La2NiZnAs4 in P-4m2, no. 115, at p = 4 GPa
functional: PBEsol
a-axis lattice constant: 3.914 Å
c lattice constant: 10.12 Å
ρ_calc: 7.510 g cm⁻³
average distance from each atom to its closest neighbor: 2.673 Å
mean distance between the As site and its first-shell neighbors: 2.777 Å